Relaxed structures from a DFT study of W on Ge's site at the 90° Shockley partial in Ge (Fd-3m)

They can include metastable forms and reference structures, such as a clean host or a free molecule. Learned potentials proposed many of the starting structures, and made any amorphous part.

The defect in the dipole's cell (Ge575W), relaxed in r2SCAN:
576
Lattice="19.6782 -19.7375 0.0104 21.9969 19.7375 -0.0297 0 0 16.0607" pbc="T T T"
Ge 20.504 -16.854 0.012
Ge 22.785 -16.015 0.014
Ge 15.731 -13.571 0.006
Ge 22.694 -13.558 0.012
Ge 18.049 -12.741 0.012
Ge 24.973 -12.69 0.014
Ge 11.004 -10.314 0.008
Ge 18.017 -10.274 0.011
Ge 24.947 -10.249 0.015
Ge 20.339 -9.455 0.013
Ge 20.365 -6.994 0.017
Ge 27.266 -6.996 0.022
Ge 15.727 -6.162 0.005
Ge 22.688 -6.173 0.018
Ge 8.614 -6.146 0.005
Ge 36.371 -3.802 0.015
Ge 15.829 -3.69 0.006
Ge 22.761 -3.714 0.031
Ge 3.834 -2.875 0.017
Ge 18.201 -2.881 0.007
Ge 18.516 -0.428 0.008
Ge 1.129 0.416 0.026
Ge 35.519 2.811 -0.008
Ge 7.672 2.926 -0.003
Ge 21.149 2.869 -0.003
Ge 14.353 3.027 0.019
Ge 30.611 3.522 -0.009
Ge 23.498 3.697 -0.012
Ge 37.822 3.701 -0.013
Ge 16.658 3.765 0.003
Ge 30.646 6.043 -0.012
Ge 16.719 6.201 0.008
Ge 23.609 6.159 -0.011
Ge 32.99 6.911 -0.023
Ge 19.025 7.006 -0.004
Ge 25.951 6.967 -0.016
Ge 25.984 9.438 -0.013
Ge 12.149 9.494 -0.014
Ge 19.049 9.454 0.002
Ge 14.463 10.245 0.035
Ge 21.352 10.281 -0.012
Ge 28.317 10.253 -0.001
Ge 21.32 12.738 -0.011
Ge 28.293 12.734 -0.011
Ge 16.73 13.502 -0.008
Ge 23.623 13.566 -0.018
Ge 23.529 16.027 -0.018
Ge 18.93 16.838 -0.004
Ge 29.596 -6.254 0.064
Ge 25.075 -2.878 0.051
Ge 3.496 -0.411 0.078
Ge 7.949 0.456 0.071
Ge 14.446 12.673 0.076
Ge 31.936 -2.998 0.185
Ge 29.66 -3.825 0.317
Ge 13.919 0.648 0.277
Ge 32.469 -0.653 0.667
Ge 11.6 0.656 1.307
Ge 34.787 -0.634 1.712
Ge 11.039 3.01 1.845
Ge 12.197 -6.086 1.942
Ge 12.232 -3.578 1.876
Ge 28.786 -0.462 1.906
Ge 24.334 0.396 1.92
Ge 27.069 3.58 1.923
Ge 8.715 7.07 1.948
Ge 17.044 -16.855 2.014
Ge 19.338 -16.015 2.02
Ge 19.233 -13.558 2.017
Ge 26.123 -13.524 2.006
Ge 14.501 -12.802 2.013
Ge 21.535 -12.732 2.018
Ge 14.499 -10.304 2.008
Ge 21.501 -10.275 2.018
Ge 28.375 -10.247 1.999
Ge 16.837 -9.467 2.021
Ge 30.695 -9.512 2.032
Ge 9.838 -9.448 2.016
Ge 23.804 -9.44 2.023
Ge 16.87 -6.986 2.026
Ge 23.828 -6.99 2.025
Ge 9.844 -6.934 2.007
Ge 19.214 -6.173 2.026
Ge 26.139 -6.177 2.029
Ge 5.04 -3.688 2.029
Ge 19.31 -3.706 2.033
Ge 26.223 -3.727 2.037
Ge 35.235 -3.018 2.021
Ge 21.652 -2.875 2.034
Ge 7.359 -2.824 2.041
Ge 14.675 -2.813 1.992
Ge 21.959 -0.423 1.984
Ge 17.486 0.423 2.037
Ge 39.362 0.418 1.973
Ge 24.658 2.846 1.976
Ge 4.263 2.889 2.015
Ge 17.715 2.879 2.014
Ge 34.167 3.519 1.988
Ge 20.036 3.705 2.005
Ge 6.508 3.772 1.983
Ge 13.266 3.912 1.998
Ge 34.156 6.042 1.983
Ge 27.136 6.083 1.956
Ge 20.144 6.162 2.003
Ge 13.291 6.321 2.013
Ge 29.492 6.894 2.012
Ge 15.608 7.031 2.019
Ge 22.463 6.994 1.993
Ge 29.509 9.407 1.999
Ge 15.615 9.456 2.036
Ge 22.5 9.456 1.997
Ge 17.907 10.277 2.012
Ge 24.821 10.283 1.987
Ge 17.873 12.72 2.013
Ge 24.798 12.749 1.992
Ge 20.16 13.554 2
Ge 27.119 13.58 1.996
Ge 20.074 16.005 2.001
Ge 22.347 16.849 1.994
Ge 22.014 19.31 1.994
Ge 30.697 -7.102 2.061
Ge 32.98 -6.294 2.119
Ge 15.171 -0.379 2.087
Ge 4.669 0.437 2.086
Ge 31.704 2.745 2.085
Ge 32.976 -3.873 2.186
Ge 28.523 -2.901 2.217
Ge 7.085 -0.351 2.197
Ge 31.079 0.341 2.392
Ge 11.737 -0.352 3.609
Ge 35.764 0.35 3.813
Ge 11.13 -2.763 3.911
Ge 38.178 -0.44 3.926
Ge 27.647 0.382 3.888
Ge 9.885 3.86 3.868
Ge 9.871 6.283 3.933
Ge 20.512 -16.849 4.028
Ge 22.791 -16.008 4.032
Ge 15.726 -13.586 4.016
Ge 22.69 -13.557 4.027
Ge 18.047 -12.751 4.022
Ge 24.977 -12.725 4.024
Ge 11.006 -10.309 4.021
Ge 18.02 -10.284 4.023
Ge 24.938 -10.281 4.027
Ge 20.342 -9.461 4.025
Ge 27.231 -9.465 4.016
Ge 13.334 -9.432 4.006
Ge 20.373 -6.999 4.027
Ge 27.23 -7.039 4.036
Ge 13.349 -6.926 3.986
Ge 22.693 -6.167 4.031
Ge 8.684 -6.059 4.026
Ge 15.711 -6.131 4.031
Ge 22.793 -3.71 4.03
Ge 15.782 -3.648 4.041
Ge 8.671 -3.534 4.022
Ge 3.811 -2.885 4.029
Ge 18.174 -2.863 4.041
Ge 25.113 -2.884 4.032
Ge 3.475 -0.422 4.034
Ge 25.336 -0.427 3.973
Ge 1.147 0.426 4.005
Ge 20.864 0.417 4.026
Ge 28.156 2.81 4.005
Ge 35.487 2.82 3.969
Ge 14.286 2.923 3.986
Ge 21.162 2.871 4.006
Ge 7.62 3.021 4.018
Ge 16.604 3.709 4.018
Ge 23.512 3.698 3.982
Ge 37.809 3.683 3.982
Ge 16.698 6.16 4.022
Ge 23.621 6.164 3.99
Ge 32.996 6.917 4.001
Ge 19.007 6.981 4.011
Ge 25.968 6.971 3.958
Ge 12.16 7.072 4.031
Ge 19.04 9.432 4.012
Ge 26.004 9.454 3.978
Ge 21.343 10.268 4.007
Ge 28.343 10.285 3.997
Ge 21.313 12.725 4.006
Ge 28.341 12.786 3.996
Ge 16.726 13.52 4.03
Ge 23.614 13.553 3.999
Ge 23.519 16.011 3.997
Ge 18.911 16.847 4
Ge 29.541 -6.314 4.052
Ge 29.576 -3.916 4.149
Ge 36.346 -3.775 4.054
Ge 18.492 -0.409 4.085
Ge 14.028 0.457 4.066
Ge 30.604 3.563 4.123
Ge 30.643 6.069 4.062
Ge 12.155 9.488 4.053
Ge 14.47 10.238 4.052
Ge 14.458 12.658 4.091
Ge 31.805 -3.012 4.196
Ge 8.049 0.632 4.302
Ge 31.231 -0.656 4.693
Ge 10.358 0.645 5.346
Ge 28.905 -0.637 5.698
Ge 34.898 -0.455 5.936
Ge 39.35 0.411 5.935
Ge 10.919 2.988 5.877
Ge 17.018 -16.863 6.026
Ge 19.321 -16.027 6.034
Ge 19.224 -13.566 6.034
Ge 26.122 -13.504 6.047
Ge 14.552 -12.744 6.023
Ge 21.529 -12.739 6.036
Ge 14.527 -10.265 6.012
Ge 21.494 -10.281 6.037
Ge 28.383 -10.25 6.022
Ge 23.797 -9.451 6.034
Ge 9.838 -9.446 6.03
Ge 16.86 -9.447 6.028
Ge 16.89 -6.976 6.027
Ge 23.819 -7.003 6.038
Ge 9.844 -6.939 6.03
Ge 19.233 -6.166 6.033
Ge 26.125 -6.196 6.043
Ge 12.191 -6.091 6.01
Ge 26.187 -3.758 6.043
Ge 5.023 -3.712 6.026
Ge 19.341 -3.704 6.033
Ge 12.219 -3.586 5.987
Ge 21.688 -2.87 6.038
Ge 35.178 -2.922 6.035
Ge 7.322 -2.821 6.02
Ge 21.973 -0.417 6.026
Ge 24.301 0.434 5.995
Ge 4.27 2.903 6.029
Ge 17.703 2.873 6.029
Ge 24.628 2.885 6.004
Ge 20.036 3.697 6.014
Ge 26.991 3.724 5.97
Ge 34.313 3.66 6.013
Ge 6.519 3.798 6.047
Ge 13.227 3.754 6.01
Ge 34.23 6.137 6.004
Ge 13.261 6.203 6.03
Ge 20.143 6.158 6.016
Ge 27.101 6.181 5.986
Ge 15.575 6.982 6.033
Ge 22.469 6.981 6.004
Ge 29.464 6.961 6.033
Ge 8.731 7.055 5.969
Ge 15.6 9.418 6.05
Ge 22.502 9.443 6.009
Ge 29.499 9.449 6.017
Ge 17.899 10.243 6.023
Ge 24.826 10.259 5.996
Ge 17.877 12.686 6.02
Ge 24.795 12.728 6
Ge 20.156 13.553 6.012
Ge 27.113 13.558 6.004
Ge 20.078 16.012 6.003
Ge 22.354 16.853 6.003
Ge 22.04 19.319 5.977
Ge 30.683 -9.451 6.067
Ge 30.675 -7.031 6.087
Ge 32.978 -6.272 6.097
Ge 28.488 -3.001 6.102
Ge 14.629 -2.81 6.073
Ge 6.803 -0.382 6.13
Ge 4.5 0.435 6.066
Ge 17.315 0.43 6.096
Ge 31.99 2.792 6.114
Ge 32.962 -3.851 6.15
Ge 14.888 -0.34 6.205
Ge 32.616 0.377 6.401
Ge 10.227 -0.386 7.623
Ge 27.911 0.436 7.729
Ge 10.852 -2.8 7.919
Ge 25.512 -0.409 7.931
Ge 36.036 0.379 7.914
Ge 28.194 2.873 7.927
Ge 9.888 3.852 7.918
Ge 20.506 -16.852 8.043
Ge 22.787 -16.012 8.045
Ge 15.737 -13.565 8.038
Ge 22.697 -13.553 8.044
Ge 18.055 -12.734 8.044
Ge 24.975 -12.682 8.045
Ge 11.009 -10.298 8.04
Ge 18.025 -10.266 8.042
Ge 24.953 -10.239 8.045
Ge 13.345 -9.455 8.022
Ge 20.348 -9.444 8.045
Ge 27.252 -9.413 8.028
Ge 13.377 -6.966 8.001
Ge 20.38 -6.981 8.047
Ge 15.73 -6.157 8.036
Ge 22.706 -6.152 8.047
Ge 8.614 -6.144 8.036
Ge 36.36 -3.801 7.996
Ge 8.531 -3.667 8.029
Ge 15.832 -3.687 8.038
Ge 3.835 -2.877 8.049
Ge 18.206 -2.878 8.04
Ge 25.15 -2.856 8.046
Ge 18.515 -0.426 8.04
Ge 38.343 -0.436 7.978
Ge 20.848 0.42 8.015
Ge 35.527 2.817 8.022
Ge 7.672 2.926 8.03
Ge 21.149 2.871 8.027
Ge 30.621 3.587 8.042
Ge 23.496 3.705 8.018
Ge 37.829 3.706 8.019
Ge 16.66 3.765 8.036
Ge 30.651 6.089 8.026
Ge 16.722 6.2 8.041
Ge 23.608 6.166 8.018
Ge 9.863 6.276 7.979
Ge 32.999 6.934 8.009
Ge 19.028 7.004 8.027
Ge 25.947 6.983 8.008
Ge 12.155 7.068 8.033
Ge 25.982 9.448 8.015
Ge 19.052 9.452 8.032
Ge 21.356 10.279 8.019
Ge 28.318 10.258 8.029
Ge 21.322 12.736 8.018
Ge 28.293 12.737 8.02
Ge 16.726 13.502 8.018
Ge 23.627 13.56 8.013
Ge 23.531 16.023 8.014
Ge 18.923 16.836 8.006
Ge 27.277 -6.972 8.052
Ge 29.582 -6.158 8.094
Ge 22.816 -3.691 8.05
Ge 3.496 -0.412 8.111
Ge 1.129 0.418 8.058
Ge 7.949 0.455 8.103
Ge 14.355 3.026 8.054
Ge 12.144 9.499 8.063
Ge 14.463 10.239 8.056
Ge 14.443 12.663 8.08
Ge 29.584 -3.71 8.171
Ge 31.911 -2.991 8.18
Ge 13.921 0.648 8.309
Ge 32.477 -0.65 8.673
Ge 11.601 0.655 9.339
Ge 34.781 -0.632 9.74
Ge 28.735 -0.369 9.825
Ge 12.233 -3.577 9.907
Ge 24.331 0.412 9.949
Ge 11.04 3.009 9.877
Ge 17.049 -16.854 10.047
Ge 19.238 -13.553 10.049
Ge 26.128 -13.512 10.037
Ge 14.502 -12.799 10.043
Ge 21.541 -12.722 10.049
Ge 14.501 -10.301 10.038
Ge 21.512 -10.264 10.049
Ge 28.381 -10.223 10.035
Ge 9.84 -9.44 10.05
Ge 9.845 -6.929 10.04
Ge 12.198 -6.083 9.973
Ge 35.277 -3.01 10.019
Ge 14.676 -2.814 10.022
Ge 21.96 -0.418 10.014
Ge 39.367 0.418 10.011
Ge 4.267 2.894 10.045
Ge 17.717 2.88 10.047
Ge 24.656 2.864 10.011
Ge 34.171 3.52 10.017
Ge 20.039 3.705 10.038
Ge 27.047 3.663 9.984
Ge 6.51 3.781 10.014
Ge 13.268 3.908 10.034
Ge 34.158 6.045 10.012
Ge 27.124 6.139 10.002
Ge 20.146 6.162 10.035
Ge 15.609 7.035 10.05
Ge 22.467 6.993 10.028
Ge 8.717 7.09 9.98
Ge 29.509 9.424 10.034
Ge 22.502 9.455 10.03
Ge 17.907 10.277 10.04
Ge 24.824 10.277 10.025
Ge 17.873 12.72 10.038
Ge 24.799 12.745 10.026
Ge 20.159 13.553 10.028
Ge 27.119 13.579 10.028
Ge 20.063 16.004 10.02
Ge 22.34 16.847 10.02
Ge 22.018 19.311 10.029
Ge 19.342 -16.011 10.052
Ge 16.839 -9.464 10.051
Ge 23.816 -9.42 10.054
Ge 30.674 -9.413 10.083
Ge 16.874 -6.983 10.055
Ge 23.85 -6.967 10.054
Ge 30.626 -6.972 10.146
Ge 32.968 -6.341 10.125
Ge 19.22 -6.169 10.054
Ge 26.161 -6.136 10.062
Ge 33.054 -3.937 10.088
Ge 5.038 -3.689 10.062
Ge 19.33 -3.702 10.059
Ge 26.287 -3.683 10.052
Ge 21.68 -2.873 10.053
Ge 7.358 -2.824 10.073
Ge 15.173 -0.382 10.119
Ge 4.67 0.44 10.117
Ge 17.488 0.424 10.07
Ge 31.707 2.747 10.119
Ge 13.295 6.315 10.054
Ge 29.49 6.92 10.05
Ge 15.614 9.461 10.065
Ge 28.587 -2.789 10.216
Ge 7.085 -0.352 10.228
Ge 31.04 0.351 10.341
Ge 11.738 -0.353 11.641
Ge 35.751 0.336 11.848
Ge 27.64 0.452 11.83
Ge 11.13 -2.763 11.942
Ge 9.885 3.865 11.897
Ge 15.724 -13.59 12.045
Ge 13.333 -9.433 12.037
Ge 27.268 -9.388 12.046
Ge 13.35 -6.927 12.016
Ge 25.141 -2.872 12.04
Ge 25.346 -0.412 11.998
Ge 38.171 -0.443 11.959
Ge 1.151 0.43 12.037
Ge 28.162 2.846 12.035
Ge 35.486 2.808 11.998
Ge 14.29 2.915 12.017
Ge 21.163 2.87 12.041
Ge 7.621 3.025 12.047
Ge 16.604 3.712 12.05
Ge 23.512 3.696 12.023
Ge 37.807 3.678 12.012
Ge 23.622 6.163 12.029
Ge 9.872 6.289 11.96
Ge 32.997 6.915 12.031
Ge 19.008 6.983 12.042
Ge 25.969 6.971 12.02
Ge 19.039 9.434 12.043
Ge 26.004 9.453 12.027
Ge 21.342 10.269 12.039
Ge 28.342 10.288 12.035
Ge 21.311 12.726 12.037
Ge 28.34 12.787 12.03
Ge 23.613 13.553 12.031
Ge 23.511 16.011 12.027
Ge 18.911 16.845 12.027
Ge 20.52 -16.842 12.059
Ge 22.799 -15.995 12.062
Ge 22.704 -13.539 12.056
Ge 18.045 -12.752 12.052
Ge 24.993 -12.693 12.053
Ge 11.007 -10.31 12.052
Ge 18.02 -10.284 12.053
Ge 24.97 -10.238 12.055
Ge 20.343 -9.459 12.055
Ge 20.377 -6.996 12.055
Ge 27.321 -6.939 12.057
Ge 22.698 -6.162 12.056
Ge 8.684 -6.058 12.058
Ge 15.712 -6.131 12.06
Ge 29.533 -5.828 12.074
Ge 36.347 -3.783 12.074
Ge 22.812 -3.703 12.059
Ge 15.786 -3.648 12.068
Ge 8.671 -3.534 12.053
Ge 3.805 -2.885 12.059
Ge 18.181 -2.864 12.065
Ge 3.477 -0.42 12.065
Ge 18.496 -0.411 12.117
Ge 20.868 0.415 12.059
Ge 14.031 0.452 12.097
Ge 30.607 3.569 12.147
Ge 30.644 6.075 12.091
Ge 16.698 6.165 12.054
Ge 12.155 7.093 12.056
Ge 12.144 9.515 12.073
Ge 14.466 10.244 12.081
Ge 14.455 12.664 12.117
Ge 16.725 13.515 12.056
Ge 32.077 -3.181 12.204
Ge 8.049 0.635 12.331
W 29.672 -3.299 12.377
Ge 31.207 -0.83 12.565
Ge 28.864 -0.939 13.401
Ge 10.358 0.646 13.375
Ge 10.919 2.989 13.904
Ge 14.519 -10.278 14.041
Ge 28.394 -10.234 14.04
Ge 30.635 -6.943 14.02
Ge 12.191 -6.094 14.04
Ge 12.22 -3.588 14.016
Ge 7.32 -2.82 14.049
Ge 34.858 -0.472 13.964
Ge 24.314 0.416 14.035
Ge 39.347 0.407 13.964
Ge 24.631 2.867 14.04
Ge 34.294 3.621 14.039
Ge 20.035 3.697 14.046
Ge 27.007 3.665 14.035
Ge 13.228 3.754 14.033
Ge 27.111 6.14 14.041
Ge 34.215 6.108 14.034
Ge 13.262 6.201 14.043
Ge 20.142 6.158 14.048
Ge 22.467 6.981 14.039
Ge 8.735 7.068 13.993
Ge 22.501 9.444 14.042
Ge 24.823 10.262 14.036
Ge 24.793 12.731 14.035
Ge 20.154 13.555 14.043
Ge 27.111 13.559 14.036
Ge 20.067 16.013 14.039
Ge 22.346 16.854 14.034
Ge 22.038 19.321 14.006
Ge 17.016 -16.868 14.055
Ge 19.319 -16.03 14.063
Ge 19.221 -13.571 14.063
Ge 26.127 -13.495 14.074
Ge 14.54 -12.761 14.052
Ge 21.526 -12.745 14.065
Ge 21.487 -10.291 14.065
Ge 9.837 -9.452 14.061
Ge 16.853 -9.455 14.057
Ge 23.791 -9.467 14.062
Ge 30.675 -9.387 14.069
Ge 16.885 -6.983 14.056
Ge 23.796 -7.027 14.067
Ge 9.844 -6.944 14.061
Ge 32.975 -6.305 14.143
Ge 19.228 -6.172 14.061
Ge 26.106 -6.247 14.062
Ge 26.056 -3.817 14.105
Ge 5.02 -3.71 14.055
Ge 19.336 -3.71 14.06
Ge 21.683 -2.875 14.063
Ge 35.249 -2.917 14.092
Ge 14.63 -2.813 14.101
Ge 21.979 -0.424 14.059
Ge 4.502 0.438 14.096
Ge 17.316 0.429 14.126
Ge 31.971 2.722 14.113
Ge 4.273 2.907 14.059
Ge 17.703 2.873 14.059
Ge 6.522 3.805 14.075
Ge 29.465 6.948 14.069
Ge 15.573 6.99 14.063
Ge 15.596 9.428 14.082
Ge 29.498 9.44 14.05
Ge 17.897 10.246 14.052
Ge 17.875 12.688 14.05
Ge 6.804 -0.381 14.159
Ge 14.889 -0.343 14.236
Ge 33.067 -3.893 14.278
Ge 28.405 -3.356 14.399
Ge 32.517 0.264 14.383
Ge 10.227 -0.385 15.652
Ge 27.983 0.13 15.712
Ge 10.852 -2.8 15.947
Ge 36.016 0.373 15.932
Ge 28.218 2.667 15.938
Ge 9.888 3.853 15.945
Ge 13.374 -6.973 16.03
Ge 25.514 -0.457 15.973
Ge 38.33 -0.437 16.003
Ge 20.85 0.416 16.045
Ge 9.863 6.276 16.002
Ge 12.157 7.065 16.039
Ge 13.34 -9.465 16.051
Ge 27.25 -9.434 16.053
Ge 8.531 -3.667 16.057
